Within r2SCAN, a sheet of PtSeTe (P3m1) (3-layer) (remark: doubtful) is found to have a work function φ of 5.42 eV.

Within AM05, the (11-20) face of molybdenum mononitride (MoN) (P6_3/mmc) (5.7-Å-thick slab) is found to have a work function φ of 3.90 eV. In the lab, MoN (phase not stated) shows a work function of 5.33 eV (capacitor top electrode material).